Calculated properties

* zinc-blende ZnS(110) with one H2S per top-layer Zn, one in three split into SH and H, with adsorbed O2, coverage 0.82 per nm², intact: r2SCAN+rVV10 (remark: at best metastable, as a reacted form is lower in r2SCAN+rVV10) E_def,surf 0.00 eV, adsorbate preparation energy 0.00 eV, interaction energy between the distorted adsorbate and distorted surface -0.16 eV, Ec^nl contribution to E_ads -0.10 eV, ΔE_ZPE on adsorption 0.01 eV, highest harmonic ν̃ of the adsorbate 1607 cm-1
* Hf(NMe2)4 adsorbed on TiN(111), with a full layer of F in the places of the next N, coverage 1.08 per nm², intact: r2SCAN+rVV10 (remark: an idealized termination) E_def,surf 0.01 eV, adsorbate preparation energy 0.18 eV, interaction energy between the distorted adsorbate and distorted surface -0.85 eV, Ec^nl contribution to E_ads -0.75 eV